Computed values

At the HSE06 with spin-orbit coupling level, tetragonal AgGa2AsSe2 (space group I-4m2) shows a bandgap calculated using HSE06 with SOC of 0.82 eV, a VBM spin splitting (HSE06) of 0.000 meV, a VBM k-linear spin-splitting strength (HSE06+SOC) of 0.01 eV Å, a proportion of Rashba-type spin texture at the VB edge calculated with HSE06 of 0.00 %, a HSE06 spin-splitting energy ΔE at the CBM of 0.000 meV and a linear-in-k spin-splitting parameter of the conduction band edge from HSE06 of 0.11 eV Å.
At the HSE06 level, LuTa3O9 (space group P21/m) shows a calculated band gap of 4.12 eV.
According to r2SCAN+U, monoclinic GeMoO4 (space group C2/m) has a net magnetization of 0.00 μ_B/atom.
According to r²SCAN, tetragonal TaW7(101) surface (space group P4/mmm) has a surface energy per unit area of 3.86 J m-2.